Calculated properties

We ran DFT-LDA on ZrSnSe2S2 in Cm, monoclinic (periodic 1/1 multilayer) and found that its density of states N(E) averaged over approximately E_F ± 0.4 eV is 0.204 states/eV per atom.
When Ti4Si2PbGe in Pmmm (2 + 2 superlattice) is calculated with DFT (PBE) (remark: doubtful: the cells may differ in a second way, such as a distortion that only some of them made, so their differences needn't come from the stated change), the density of states N(E) averaged over approximately E_F ± 0.4 eV is 0.767 states/eV per atom.
We ran r2SCAN meta-GGA on AlInGa2Sb4 in P222, orthorhombic (periodic 1/1 multilayer) and found that its density of states N(E) averaged over approximately E_F ± 0.4 eV is 0.378 states/eV per atom.
We ran DFT-LDA on 1T-titanium diselenide (remark: doubtful) and found that its density of states N(E) averaged over approximately E_F ± 0.4 eV is 0.338 states/eV per atom.
We ran vdW-DF-cx on AuBiPCl in R3m, rhombohedral and found that its density of states N(E) averaged over approximately E_F ± 0.4 eV is 0.504 states/eV per atom.
When Mg2CdAs2 in P-4m2, tetragonal is calculated with DFT (PBE), the density of states N(E) averaged over approximately E_F ± 0.4 eV is 0.150 states/eV per atom.
When Nb6InPt in P-4m2 (2 + 2 superlattice) is calculated with DFT-LDA, the density of states N(E) averaged over approximately E_F ± 0.4 eV is 1.050 states/eV per atom.
When Ni7Sn4 in P-6m2, hexagonal is calculated with DFT (PBE), the density of states N(E) averaged over approximately E_F ± 0.4 eV is 0.593 states/eV per atom.